decomposition of adsorbed Mo(C₆H₆)(CO)₃ to adsorbed Mo(CO)₃ and adsorbed C₆H₆ on Mo(110) with 11.4 preadsorbed O atoms per nm², in-plane cell area 1.75 nm² | r²SCAN+rVV10//rev-vdW-DF2 (remark: the same calculation in rev-vdW-DF2 missed its lab check on clean surfaces' barriers; the layer rearranges into a higher form than its reference, and a lower one may exist; the layer has a lower arrangement that the search missed; the surface itself rearranges; only an estimate, as no saddle converged) | intrinsic activation energy of the surface step, from the adsorbed reactant: 2.73 eV | reverse barrier referenced to the products adsorbed separately: 2.40 eV
reaction cyclo[C(CH(CH3)2)CHCH2C(CH3)CHCH]* → cymene* + H* on Ru(10-11), cymene: p-cymene | rev-vdW-DF2 (remark: this method missed its lab check; the saddle is mainly another motion than the bond's breaking) | intrinsic activation energy of the surface step, from the adsorbed reactant: 0.39 eV
CH(ads) → C(ads) + H(ads) on CoSi$_2$(110) with Co/Si termination | optB88-vdW//rev-vdW-DF2 (remark: the same calculation in rev-vdW-DF2 missed its lab check) | intrinsic activation energy of the surface step, from the adsorbed reactant: 1.80 eV
reaction Ir(acac)(CO)2* → Ir(CH3C(O)CC(CH3)O)(CO)2* + H* on Ir(211), acac: acetylacetonate | rev-vdW-DF2 (remark: this method missed its lab check) | intrinsic activation energy of the surface step, from the adsorbed reactant: 1.04 eV | TS energy vs. gas-phase reactant: -3.32 eV
dissociation step Al(N(CH$_3$)$_2$)2F(ad) → Al(N(CH$_3$)$_2$)2(ad) + F(ad) on the Al/Ir-terminated IrAl(110) slab | rev-vdW-DF2 (remark: this method missed its lab check) | intrinsic activation energy of the surface step, from the adsorbed reactant: 1.10 eV | TS energy vs. gas-phase reactant: -1.88 eV
the reaction CCO* → C2* + O* on Rh(211) | RPBE//rev-vdW-DF2 | intrinsic activation energy of the surface step, from the adsorbed reactant: 2.15 eV
reaction SiCl* → Cl* + Si* on Si-terminated hexagonal MoSi2(10-11) | r²SCAN+rVV10//rev-vdW-DF2 (remark: the same calculation in rev-vdW-DF2 missed its lab check) | intrinsic activation energy of the surface step, from the adsorbed reactant: 0.84 eV
the reaction Al(C2H5)3* → Al(C2H5)2* + C2H5* on Al-terminated θ-CuAl2(001) precovered with 6.2 C2H5 per nm², 1.46 nm² cell | r²SCAN+rVV10//rev-vdW-DF2 (remark: the same calculation in rev-vdW-DF2 missed its lab check on clean surfaces' barriers; the surface itself rearranges; the layer rearranges into a higher form than its reference, and a lower one may exist) | intrinsic activation energy of the surface step, from the adsorbed reactant: 1.75 eV | TS energy vs. gas-phase reactant: 1.10 eV
reaction Mo((CH3)3CNH2)N* → MoN* + (CH3)3CNH2* on Mo/N-terminated β-Mo2N(001) | r²SCAN+rVV10//rev-vdW-DF2 (remark: the same calculation in rev-vdW-DF2 missed its lab check; the saddle has no imaginary mode on a rigid slab; an earlier saddle may be higher; the saddle is mainly another motion than the bond's breaking) | intrinsic activation energy of the surface step, from the adsorbed reactant: 0.46 eV